First-principles data

Ba2LaNbO6 [C2/m], (010) surface, 6.1 Å film by DFT (PBEsol) (remark: doubtful: it includes the strain energy of another functional's geometry) -> γ_surf 1.00 J m⁻²
HfGe2 [Cmcm], (001) surface, 5.6 Å film by DFT (LDA) -> γ_surf 1.64 J m⁻²